amorphous phase of InGaZnO4 (270 K/ps quench), O atom (of a hydroxyl; neighbours Ga at 1.85 Å (which has 4 O), Ga at 1.99 Å (5 O); H at 0.982 Å; 0.98 Å from the defect) at interstitial H (charge +1; as a hydroxyl; nearest metals Ga at 2.3 Å, Zn at 2.5 Å, Zn at 2.6 Å, Ga at 2.6 Å and Zn at 2.8 Å) by HSE06 ΔSCF on r2SCAN geometries (remark: a learned potential made the glass; includes a lasting rearrangement of the glass; without the cell's charged background, about 0.2 eV higher per unit of positive charge) -> O 1s binding energy relative to the average for oxygen in the defect-free film 1.65 eV
corundum (Al2O3), C_Al-C_O complex, charge +3, atom: O with 1 C at 1.38 Å and 2 Al at 1.91 to 2.12 Å, 1.4 Å from the defect by HSE06 ΔSCF on r2SCAN geometries (remark: such values missed their lab check) -> ΔEB(O 1s) relative to the perfect crystal 2.66 eV
a-Ga-Zn-O (cation ratio Ga:Zn = 1:1), O atom (of a hydroxyl; neighbours Ga at 1.86 Å (which has 4 O), Zn at 2.14 Å (5 O); H at 0.979 Å; 0.98 Å from the defect) at interstitial H (charge -1; as a hydroxyl; nearest metals Ga at 2.3 Å, Zn at 2.5 Å, Zn at 2.8 Å, Zn at 2.9 Å and Zn at 3.0 Å) by HSE06 ΔSCF on r2SCAN geometries (remark: a learned potential made the glass; metals trap two of the electrons, and in HSE06 such forms are almost never as stable as charge +1; includes a lasting rearrangement of the glass; without the cell's charged background, about 0.2 eV higher per unit of positive charge) -> O 1s binding energy relative to the average for oxygen in the defect-free film 1.03 eV
a-In-Zn-O (cation ratio In:Zn = 1:3), O atom (neighbours Zn at 1.89 Å (which has 4 O), Zn at 2.07 Å (5 O), In at 2.10 Å (6 O), In at 2.42 Å (6 O); 2.61 Å from the defect) at interstitial H (charge -1; as H on metal; nearest metals Zn at 1.6 Å, Zn at 1.9 Å, In at 2.9 Å, Zn at 3.0 Å and Zn at 3.0 Å) by r2SCAN ΔSCF (remark: not checked against measurements; a learned potential made the glass; usually not the lowest form at this charge; without the cell's charged background, about 0.2 eV higher per unit of positive charge) -> O 1s binding energy relative to the average for oxygen in the defect-free film -0.73 eV
amorphous mixed oxide of indium, gallium and zinc in the atomic proportions 3:1:1, O atom (of those within 4 Å) whose 1s level changes most at an O vacancy holding two H (charge 0) by r2SCAN ΔSCF (remark: not checked against measurements; a learned potential made the glass) -> average O 1s binding energy shift of 4 sites with respect to the O average in the defect-free film 0.11 eV, lowest of 4 site-resolved oxygen 1s binding-energy shifts, with the oxygen mean in the defect-free film taken as zero -0.50 eV, highest O 1s core-level shift among 4 sites, relative to the mean O 1s binding energy of the defect-free film 0.85 eV, 1σ width of the O 1s core-level shift (CLS) distribution for 4 sites 0.56 eV
amorphous HfO2 on amorphous Al2O3, O atom (bonded to 1 Al at 1.83 Å and 2 Hf at 2.09 to 2.13 Å; 2.8 Å from the defect's centre; 1.7 Å into the amorphous HfO2 from the interface) at an O vacancy (charge 0; 3.1 Å into the amorphous HfO2 from the interface) in a stack by HSE06 ΔSCF (remark: atoms' shifts narrowly missed their lab check; one small model of the interface) -> ΔBE (O 1s, same atom, with defect minus without) 0.08 eV
amorphous mixed oxide of indium, gallium and zinc in the atomic proportions 5:1:3, O atom (neighbours Zn at 1.98 Å (which has 4 O), Zn at 2.02 Å (5 O), In at 2.14 Å (6 O), In at 2.28 Å (5 O); 2.56 Å from the defect) at interstitial H (charge -1; as H on metal; nearest metals In at 1.8 Å, Zn at 1.9 Å, In at 2.7 Å, Zn at 2.8 Å and Zn at 3.6 Å) by LAK ΔSCF on r2SCAN geometries (remark: not checked against measurements; a learned potential made the glass; usually not the lowest form at this charge; without the cell's charged background, about 0.2 eV higher per unit of positive charge) -> O 1s binding energy relative to the average for oxygen in the defect-free film -0.68 eV
amorphous SiO2 on an amorphous InGaZnO4 substrate, O atom (bonded to 1 H at 0.97 Å, 1 Zn at 2.13 Å and 2 In at 2.25 to 2.29 Å; bonded to the added H; 2.4 Å into the amorphous InGaZnO4 from the interface) at a Ga vacancy with added H (charge 0; 2.8 Å into the amorphous InGaZnO4 from the interface) in a stack by r2SCAN ΔSCF on HSE06 geometries (remark: atoms' shifts narrowly missed their lab check; one small model of the interface; includes a wider rearrangement of the stack) -> ΔBE (O 1s, same atom, with defect minus without) 1.28 eV
(111) surface of iridium with 25% of its fcc hollows occupied by oxygen in a 2×2 superstructure, O atom (bonded to 2 H, and to Ir of the surface) of intact adsorbed H2O, surface coverage 0.98 nm⁻² by RPBE ΔSCF on r2SCAN+rVV10 geometries (remark: not checked against measurements) -> EB(O 1s) + Φ(adsorbate-free surface) − EB(O 1s of O bonded to 2 H in gas-phase H2O) -0.95 eV
clean Ru(0001), O atom (bonded to Ru, and to 2 Ru of the surface; one of 2 alike) of intact adsorbed RuO4, surface coverage 0.99 nm⁻² by PBEsol ΔSCF on r2SCAN+rVV10 geometries (remark: not checked against measurements; partly dissociated, with a bond stretched by over 18%; at best metastable, as a reacted form is lower) -> O 1s CLS vs. Ru-bonded O in gas-phase RuO4 (WF of the adsorbate-free surface added) -4.27 eV
hydroxylated (-111) surface of monoclinic HfO2 with 2.3 terminal and 2.3 bridging OH groups per nm², O atom (bonded to H and C, and to Hf of the surface; donating an H bond to O) of intact adsorbed BuOH, surface coverage 0.76 nm⁻² by HSE06 ΔSCF on r2SCAN+rVV10 geometries (remark: not checked against measurements) -> core-level O 1s binding-energy shift (relative to O bonded to H and C in gaseous BuOH) -0.70 eV
amorphous mixed oxide of indium, gallium and zinc in the atomic proportions 1:3:6, O atom (of a hydroxyl; neighbours Zn at 1.96 Å (which has 4 O), Zn at 1.96 Å (5 O); H at 0.974 Å; 0.97 Å from the defect) at interstitial H (charge -1; as a hydroxyl; nearest metals Zn at 2.4 Å, Zn at 2.4 Å, Zn at 2.6 Å, Zn at 2.7 Å and In at 2.7 Å) by LAK ΔSCF on r2SCAN geometries (remark: a learned potential made the glass; it may ionize in a larger cell; metals trap two of the electrons, and in HSE06 such forms are almost never as stable as charge +1; without the cell's charged background, about 0.2 eV higher per unit of positive charge) -> O 1s binding energy relative to the average for oxygen in the defect-free film 0.90 eV